DFT results

Calculations on gaseous SiH(NHMe) (name: hydrido(methylamido)silicon) with B2GP-PLYP-D3(BJ)//ωB97X-D3(BJ) (remark: not checked against measurements) yield an IE_v of 8.55 eV and an IP_ad of 8.12 eV.